Computed values

bare GaN(10-10), C atom (in CH3; bonded to 3 H, and to Ga of the surface) of reacted SiHMe3 (split into C2H7Si (on N) and CH3 (on Ga)), coverage 1.01 per nm² | HSE06 ΔSCF on r²SCAN+rVV10 geometries (remark: not checked against measurements; other products may be lower) | core-level C 1s binding-energy shift (relative to C bonded to 3 H and Si in gaseous SiHMe3) -1.44 eV
zinc-blende CdTe (space group F-43m), Al on Cd's site | r²SCAN+rVV10 with HSE06 band edges + a hydrogenic model with r²SCAN's band mass (remark: spin-orbit coupling matters here, and is left out; this method missed its lab check) | transition level above valence band (+1/0) 1.56 eV | transition level below conduction band (+1/0) 0.01 eV [lab value: CdTe (F-43m): defect level below the conduction band = 0.014 eV (for Al, donor on Cd site)]
4H-SiC (space group P63mc), Al on Si's site next to vanadium (V, which isn't a vacancy) on Si's site, 4H polytype, charge -1, spin 1/2, on the hexagonal site of Si and the quasi-cubic site of Si, about Cs symmetry, nucleus: Si with 4 C at 1.84 to 1.90 Å, 3.11 Å from the atom with the most spin, mean of 2 alike | hybrid DFT (HSE06) (remark: the isotropic part lacks core polarization) | principal ²⁹Si hyperfine value (smallest in size) -24.8 MHz | principal ²⁹Si hyperfine value (middle in size) -25.2 MHz | principal ²⁹Si hyperfine value (largest in size) -29.9 MHz
cubic Y2O3 (space group Ia-3), Ca on Y's site next to F on O's site, in its lowest form at each charge | hybrid DFT (HSE06) (remark: the supercell may bias an open shell's anisotropy; not checked against measurements) | transition level above the valence band top at a hydrostatic volume change of -1.5% (0/-1) 5.442 eV | transition level above the valence band top at a hydrostatic volume change of +1.5% (0/-1) 5.368 eV | transition level above the valence band top at -2% biaxial strain in the (001) plane in the most favourable orientation (0/-1) 5.429 eV | transition level above the valence band top at +2% biaxial strain in the (001) plane in the most favourable orientation (0/-1) 5.313 eV | transition level above the valence band top at -1% strain under uniaxial stress along [110] in the most favourable orientation (0/-1) 5.405 eV | transition level above the valence band top at +1% strain under uniaxial stress along [110] in the most favourable orientation (0/-1) 5.381 eV
In2O3 (Ia-3) with Ti on 1.56% of the In sites (4.8×10²⁰ cm⁻³), periodic array of neutral dopants, site beside 6 O, at the undoped r2SCAN lattice, site symmetry 2, no spin-orbit coupling | LAK on r²SCAN geometries (remark: not checked against measurements; another form is close in energy, and other methods may prefer it) | Fermi level above the conduction band edge (undoped host with as many electrons in rigid bands) 0.813 eV | density of states at the Fermi level (undoped host with as many electrons in rigid bands) 1.1e+21 per eV per cm³
the aqueous cleavage of the Si-Cl bond of Si(SiH3)3-Cl (a cluster model of silicon after a halogen's etch) by HO2⁻ (keeping its O-O bond), 3 further explicit waters, etchant at 1 mol/L, an alternative to the lowest path found, associative path | ωB97M-V/SMD//B3LYP-D4 (remark: this method missed its lab check; rough, as a constrained structure stands in for a saddle) | Gibbs energy barrier at 25 °C (largest rise from the reactants or any minimum reached first) 23.1 kJ/mol
reconstructed bare β-Si3N4(0001), one impact of a neutral 35 eV Ar atom, normal impact, 0.1 Å off the highest Si site, straight-line path 0.10 Å from an Si 0.6 Å beneath the top and 1.66 Å from an N at the top, slab temperature 0 K, depth zero at the host's top atom, positive beneath and negative above it | r²SCAN molecular dynamics (remark: one trajectory, not a mean) | depth of the projectile (at 50.3 fs) -0.84 Å | depth of the projectile (at 70.6 fs) -1.43 Å | depth of the projectile (at 90.8 fs) -2.04 Å | depth of the projectile (at 110 fs) -2.64 Å
interstitial O near the interface of orthorhombic Hf0.5Zr0.5O2(100) on amorphous SiO2, 0.8 Å into the amorphous SiO2 from interface 2, bonded to 1 O + 1 Si at charge +2, bonded to 1 Hf + 2 Si at charge -2, Fermi level at the VBM of orthorhombic Hf0.5Zr0.5O2, against O2 molecules | HISS (remark: one site in one model; not checked against measurements) | formation energy (charge +1) -1.51 eV | formation energy (charge 0) 0.51 eV | formation energy (charge -1) 4.55 eV
InGaZnO4 (space group P2/m), defect pair of indium-site tungsten and a zinc antisite on the gallium site, Ga and Zn ordered in rows, charge 0, spin 1, on the In site with 6 O at a mean 2.19 Å, about Cs symmetry, nucleus: W with 6 O at 2.02 to 2.14 Å, part of the defect and with the most spin | PBEsol on HSE06 geometries (remark: transition-metal guests' couplings missed their lab check; sensitive to the k-mesh; much of the isotropic part may be the PAW potential's error; the PAW potential made test molecules' isotropic parts too large; rough, as it's sensitive to the k-mesh; the orbital term is left out, and may be large; the isotropic part lacks core polarization) | isotropic ¹⁸³W hyperfine coupling a -4.06 MHz
wurtzite AlN (space group P63mc), Cr on Al's site, net spin 3 μB at charge 0 and 4 μB at charge -1 | DFT (r2SCAN) (remark: from an extrapolated curve; such barriers missed their lab check, and real ones can be far lower) | classical capture barrier from the configuration-coordinate curves (hole capture at charge -1) 2.09 eV
a shorted capacitor of wurtzite Al0.67Sc0.33N (0001) on Mo(110) and under Al(111), 8 cation planes thick, ordered alloy with zigzag chains of the rarer cation, bcc Mo and fcc Al strained to fit the film, abrupt single-domain model, at the bottom electrode | r²SCAN+rVV10 (remark: this method missed its lab check; an electrode reconstructed; includes any change in the interface's bonding) | change in the electron barrier on polarization switching (pointing away from the electrode minus toward it) -0.44 eV | effective screening length -0.018 Å
GaAs (space group F-43m), As_Ga at the Ga core of the Lomer edge dislocation, Burgers vector 1/2⟨110⟩, line along ⟨110⟩, glide plane (001), core structure: 5/7 ring, one defect per 16.0 Å of line | HSE06 on r²SCAN geometries (remark: the same calculation in r2SCAN missed its lab check in Si; the crystal between the cell's cores is strongly sheared) | binding energy to the dislocation (positive if they attract, charge 0) 1.51 eV
BN (space group F-43m), lattice N atom given an initial recoil energy, T = 0 K, 184 atoms, CN = 4 (B), initial velocity along [-0.2 -1 -0.57], 29° off the PKA→bonded neighbor vector, impact parameter b = 0.8 Å to B 1.4 Å ahead | r²SCAN molecular dynamics (remark: not checked against measurements) | energy stored in the relaxed damage (after a recoil of 35.7 eV) 14.61 eV
hydroxylated m-HfO2(-111) termination (per nm²: 2.3 terminal OH, 2.3 μ-OH, 2.3 H2O), surface O atom (bonded to H and 3 Hf; 1.6 Å below the adsorbate-free surface's top heavy atom) beside reacted NF3 (split into FNO (with O from the slab, with no bond to the surface) and 2 × F (on Hf)), surface concentration Γ = 0.76 nm⁻² | r²SCAN ΔSCF on r²SCAN+rVV10 geometries (remark: its lab check passed, but had no case like this; other products may be lower) | core-level O 1s binding energy (from the vacuum level of the adsorbate-free surface, calibrated to one measured line) 536.67 eV | core-level O 1s binding-energy shift (relative to the substrate's own line) 1.93 eV | initial-state part of the O 1s shift (relative to the substrate's own line) 0.95 eV | final-state (screening) part of the O 1s shift (relative to the substrate's own line) 0.98 eV
α-quartz SiO2 (space group P3221), defect pair of oxygen-site sulfur and interstitial oxygen, charge +1, spin 1/2, about C1 symmetry, nucleus: S with 1 O at 1.57 Å and 1 Si at 2.17 Å, part of the defect and with the most spin | hybrid DFT (HSE06) (remark: the isotropic part lacks core polarization) | principal ³³S hyperfine value (smallest in size) -54.1 MHz | principal ³³S hyperfine value (middle in size) -60.5 MHz | principal ³³S hyperfine value (largest in size) 172 MHz
CHCHCCH adsorbed on Rh(100) | RPBE//rev-vdW-DF2 (remark: the same calculation in rev-vdW-DF2 missed its lab check) | formation energy (against CH4(g) and H2(g)) 4.72 eV